DFT results

When tetragonal ordered Sn₀.₅Si₀.₅O₂ [No. 82] is calculated with SevenNet-0 (machine-learned potential), the C44 is 15.57 GPa, the ν_VRH is 0.170, the longitudinal acoustic velocity (polycrystalline average) is 3.548 km s⁻¹, the transverse elastic wave velocity in the polycrystal is 2.237 km s⁻¹ and the Debye temperature (elastic) is 274.6 K.
We ran hybrid DFT (HSE06) on a sheet of Li₄OI₂ (+0.75% biaxial strain in its plane) and found that its EA is 1.29 eV.
When graphite (C) [No. 194] (-2.4% biaxial strain in the (0001) plane) is calculated with GFN1-xTB (tight binding), the strain-induced change in total energy is 49.62 meV atom⁻¹ and the half-trace of the in-plane stress tensor (compression negative) is -40.80 GPa.
We ran PBE0 on SnSiSe4 [P2] and found that its calculated lowest direct band-gap energy E_dir is 2.581 eV.
When rhombohedral CdZn₃S₂Se₂ [No. 160] is calculated with r2SCAN+D3(BJ), the volume is 22.2 Å³/atom.
We ran hybrid DFT (HSE06) on a sheet of PbCdBr₄ (-0.5% biaxial strain in its plane) and found that its calculated energy band gap is 4.03 eV.
We ran DFT-PBE on MnP-type FeAs [Pnma] (-2.4% biaxial strain in the (010) plane) and found that its total magnetic moment per atom is 0.00 μB per atom.
When tetragonal ordered Hf₀.₅Ti₀.₅N [No. 123] is calculated with MACE-MPA-0 (machine-learned potential) (remark: without LO-TO splitting), the highest optical phonon frequency at Γ is 507 cm⁻¹.
When cubic TiSi [No. 225] is calculated with DFT-PBEsol, the density of electronic states g(E) within roughly 0.2 eV on either side of the Fermi level is 0.300 states/eV per atom and the ⟨vF⟩ is 3.495 10⁵ m/s.
As measured, Te (P3121) has a bulk modulus of 23 GPa (298 K, isothermal). When Te-I is calculated with DFT-PBEsol, the bulk modulus K is 37 GPa.
We ran vdW-DF-cx on monoclinic Cd₃SeTe₂ [No. 5] (+3% biaxial strain in the (001) plane) and found that its density of electronic states g(E) within roughly 0.2 eV on either side of the Fermi level is 0.015 states/eV per atom.
We ran DFT (LDA) on Ga5InP6 [P3m1] and found that its calculated energy band gap is 1.05 eV.